First-principles data

gas-phase reaction ZnMe(OPh) → ZnMe + OPh | PBE0-D3(BJ) | Zn-O internuclear distance to the outgoing ligand in the undissociated reactant: 1.783 Å | Σ(Wiberg-Mayer bond orders) to the leaving ligand: 0.35 | relaxed force constant (1/compliance constant) of the scissile bond: 311 N/m | net Bader charge on the leaving group in the reactant: -0.69 e | bond snapping energy (electronic, unrelaxed fragments): 334 kJ mol⁻¹
Si(100)-(2×1), with one H on each dimer atom, MoCl5 adsorbed on a full inhibitor layer of butylphosphonic acid (bound by BuPO3H2 + H* → PC4H10O3* + H2; 5.1 per nm²), less one molecule per cell,, 1.18 nm² cell | rev-vdW-DF2//r²SCAN+rVV10 (remark: not checked against measurements) | adsorption energy for molecular (undissociated) adsorption, negative if favorable: -0.64 eV
alpha-Al2O3, Co_Al, defect charge q = 0, orientation-averaged | HSE06 (partly with r²SCAN force constants) + T-matrix and Boltzmann transport (remark: the same calculation in r2SCAN missed its lab check) | defect concentration giving Δκ_L/κ_L,0 = −10% at room temperature: 1.8e+20 cm^-3
cation-codoped polar orthorhombic HfO2 containing Ga (12.5% of cation sites) and Nb (12.5% of cation sites), no applied stress, Hf24Ga4Nb4O64 quasirandom supercell (one configuration), homogeneous reversal via polar-spacer layer interchange | DFT-r2SCAN (remark: the same calculation in r2SCAN+rVV10 missed its lab check; real films switch at far lower fields) | intrinsic switching field from the maximum slope of the energy path, forward: 13.4 MV/cm | intrinsic switching field from the maximum slope of the energy path, backward: 10.7 MV/cm
Hf0.5Zr0.5O2 (polar orthorhombic Pca2₁) doped with Y on 6.25% of the cation sublattice and charge-balanced by vacancies on 1.56% of O sites, (001)-oriented film at -2% epitaxial strain, biaxial, one Hf15Zr15Y2O63 special quasirandom structure, uniform switching through the Pbcm phase, oxygen ions passing through the cation planes | r²SCAN+rVV10 (remark: not checked against measurements) | energy barrier to polarisation reversal, ΔE_b: 141.6 meV per formula unit | total energy change on polarization reversal with the dopant configuration frozen: 2.7 meV per formula unit | half the switched polarization along c: 65.8 μC/cm²
bare Rh(111) slab, Si atom (bonded to 3 C and Cl) of intact adsorbed SiMe3Cl, coverage 1.01 × 10¹⁴ cm⁻² | r²SCAN+rVV10 (remark: at best metastable, as a reacted form is lower) | smallest bond length d(Si–C): 1.85 Å | longest Si-C bond distance: 1.86 Å | bonded Si–Cl distance: 2.14 Å | height along the surface normal, measured from the adsorbate-free slab's topmost heavy atom: 3.8 Å
InGaZnO4 (amorphous), O atom (of a hydroxyl; neighbours Zn at 1.93 Å (which has 4 O), In at 2.08 Å (6 O); H at 0.986 Å; 0.99 Å from the defect) at interstitial H (charge +1; as a hydroxyl; nearest metals Zn at 2.5 Å, In at 2.6 Å, Ga at 3.0 Å, In at 3.0 Å and In at 3.2 Å) | r²SCAN ΔSCF (remark: a learned potential made the glass; includes a lasting rearrangement of the glass; without the cell's charged background, about 0.2 eV higher per unit of positive charge) | ΔBE(O 1s) relative to the O mean in the defect-free film: 0.97 eV
gas-phase reaction Al(CH3)Cl2 → AlCl2 + CH3 | ωB97M(2)//PBE0-D3(BJ) (remark: not checked against measurements) | enthalpy of reaction at 298 K: 353.5 kJ mol⁻¹
gas-phase dissociation Ga(dmae)⁺ → Ga⁺ + dmae, dmae: 2-dimethylaminoethoxo | ωB97M-V//ωB97X-D3(BJ) (remark: not checked against measurements) | dissociation energy at 0 K: 2.72 eV
Ru(0001) (clean surface), reaction ethanedithiol → C2H5S2* + H* (by S-H scission; ethanedithiol = 1,2-ethanedithiol), supercell area of 1.01 nm² | r²SCAN+rVV10 (remark: not checked against measurements) | adsorbed-product state energy with respect to the isolated reactants (with annealing of the surface): -4.40 eV
bare Mo(110) slab, surface Mo atom (bonded to H and 10 Mo, and to N of the adsorbate; 0.1 Å above the adsorbate-free surface's top heavy atom) beside the adsorbed product of the step NH3 → NH2* + H* (NH3 dissociates at a bond to H), coverage 0.89 × 10¹⁴ cm⁻² | PBEsol ΔSCF on r²SCAN+rVV10 geometries (remark: the product may have lower forms) | binding energy E_b of the molybdenum 3d5/2 level with respect to the Fermi energy after calibration to one experimental line: 227.87 eV | XPS chemical shift of Mo 3d5/2 from the substrate component: -0.03 eV
isolated neutral Zr–Sn atom pair, lowest-lying state found, central collision (b = 0), energy in the centre-of-mass frame | scalar-relativistic LDA (remark: not checked against measurements) | distance of closest approach r_0 at E = 1 eV: 1.986 Å | distance of closest approach r_0 at E = 3 eV: 1.906 Å | distance of closest approach r_0 at E = 10 eV: 1.732 Å | distance of closest approach r_0 at E = 30 eV: 1.497 Å | distance of closest approach r_0 at E = 100 eV: 1.203 Å | distance of closest approach r_0 at E = 300 eV: 0.939 Å
vacuum-separated HfO2 (001) slab containing 6 cation layers and constructed from the monoclinic structure (space group P21/c), after adsorption of 1 HF per 26 Å² on each of the two surfaces | r²SCAN+rVV10 (remark: not checked against measurements) | mean d(M–OH) for surface OH bonded to 2 cations: 2.16 Å | average Bader charge on surface OH groups coordinated to 2 metal atoms: -0.68 e
dissociative electron capture by gaseous ReOBr to give ReBr + O⁻ | ωB97M-V//ωB97X-D3(BJ) (remark: not checked against measurements; includes a large, rough spin-orbit shift; a ground state's spin is unsure) | reaction threshold energy from thermochemistry at 0 K: 5.26 eV
the gas-phase dissociative electron attachment e⁻ + In(NH2)3 → In(NH2)2 + NH2⁻ | B2GP-PLYP-D3(BJ)//ωB97X-D3(BJ) (remark: not checked against measurements) | reaction threshold energy from thermochemistry at 0 K: 2.36 eV
bare Cu(111), bis(cyclopentadienyl)dihydridomolybdenum adsorbed, 0.88 nm² cell, gas at 10 Pa | transition-state theory on r²SCAN+rVV10 | log10 of the equilibrium fractional coverage by the intact molecule at 250 °C, ignoring reactions: -0.2
SF4(ads) on β-Si3N4(0001), surface termination 6.0 NH2/nm² + 6.0 NH/nm², molecularly adsorbed at 0.67 per nm² | r²SCAN+rVV10 | net QTAIM charge of the adsorbate: -0.27 e | ΔE_vac on adsorption: 0.89 eV
gaseous TiCl4, name: titanium tetrachloride | ωB97X-D3(BJ) | distance from the titanium centre to a ligand chlorine atom: 2.156 Å | narrowest Cl–Ti–Cl angle: 109 ° | ∠(Cl–Ti–Cl)_max: 110 °
zinc-blende InP, Pb_In, [defect] = 1×10²⁰ cm⁻³, q = +1, ignoring scattering from mobile carriers | r²SCAN + T-matrix and Boltzmann transport (remark: this method missed its lab check on dopants that give free carriers; the defect's scattering is probably a little low) | phonon thermal conductivity at room temperature with defect-induced force-constant changes but no mass difference: 55.0 W m-1 K-1
bare TiN(100) surface, reaction RuCp2 → C10H9Ru* + H* (by C-H scission, with the H going to the surface's N; RuCp2 = bis(cyclopentadienyl)ruthenium) at a full inhibitor layer of trimethoxy(propyl)silane (bound by Si(nPr)(OMe)3 → SiC5H13O2* + CH3O*; 1.7 per nm²), supercell area of 1.78 nm² | rev-vdW-DF2//r²SCAN+rVV10 (remark: not checked against measurements) | energy of the transition state with respect to the separated reactants: 1.72 eV | barrier height measured from the adsorbed state: 2.09 eV | transition-state energy difference between the inhibited and uninhibited surfaces (inhibited − uninhibited, each at its best site): 1.30 eV | reaction energy from the separated reactants to the adsorbed products: 1.53 eV
gaseous HfH(NMe2), name: (dimethylamido)hydridohafnium | ωB97M-V//ωB97X-D3(BJ) (remark: the spin-orbit correction may lower a closed shell slightly too much) | spin degeneracy of the electronic ground state: 1
the aqueous conversion of [Zn(C2H3N4)(H2O)5]⁺ (octahedral, singlet, ligand bound by 1 ring N) to [Zn(C2H4N4)(OH)(H2O)2]⁺ (tetrahedral, singlet, ligand bound by 1 ring N, protonated at ring N), balanced by liquid water; ligand, in any protonation state: 3-amino-1,2,4-triazole | r²SCAN-D4/SMD//B3LYP-D4 with no outer waters (remark: not checked against measurements) | standard free energy change ΔG° at 25 °C: -6.9 kJ mol⁻¹
the gas-phase dissociative electron attachment e⁻ + TaF5(OMe2) → TaF5⁻ + Me2O | r²SCAN-D4//ωB97X-D3(BJ) (remark: not checked against measurements) | reaction threshold energy from thermochemistry at 0 K: 0.04 eV
amorphous TiO2 with 4.1 OH/nm², dicarbonyl(cyclopentadienyl)(ethyl)ruthenium adsorbed, supercell area of 1.46 nm² | rev-vdW-DF2//r²SCAN+rVV10 (remark: not checked against measurements; one patch of a glass that a learned potential made) | adsorption energy for molecular (undissociated) adsorption, negative if favorable: -0.82 eV